Simulation summary

orthorhombic V2C (#62), (1 0 0) slab, outermost layer V, subsurface C by r²SCAN => E_surf 3.7 J m-2
tetragonal Y2SiSe (#141), (1 0 1) slab, outermost layer YSe, subsurface YSi by r²SCAN => E_surf 1.0 J m-2